Calculated properties

Crystal & Symmetry & Case & Theory & Remark & Change in fault energy per 1% of sites, estimated for a dilute random solid solution [mJ/m²] \\
\hline
aluminium (Al) & No. 225 & Hf solute atom at an Al lattice site, coherent TB on (111), & r²SCAN (VASP) & this method missed its lab check; the reference site may not be converged; no larger than its uncertainty & 1.8 \\
copper (Cu) & No. 225 & substitutional Ga on the Cu site at the (111) extrinsic stacking fault & r²SCAN & this method missed its lab check & -5.9 \\
platinum (Pt) & No. 225 & substitutional La on the Pt site at the (111) intrinsic stacking fault & r²SCAN & this method missed its lab check & -31.5 \\
Ru & Fm-3m & Rh on Ru's site at the intrinsic stacking fault on (111) & r²SCAN (VASP) & this method missed its lab check & 12.2 \\
iridium (Ir) & No. 225 & substitutional Ti on the Ir site at the (111) intrinsic stacking fault & r²SCAN & this method missed its lab check & -26.1 \\
gold (Au) & No. 225 & Pd solute atom at an Au lattice site, coherent TB on (111), & r²SCAN (VASP) & this method missed its lab check & 1.2 \\
metallic rhodium (Rh) & No. 225 & substitutional Cr on the Rh site at the (111) intrinsic stacking fault & r²SCAN & this method missed its lab check & -7.6 \\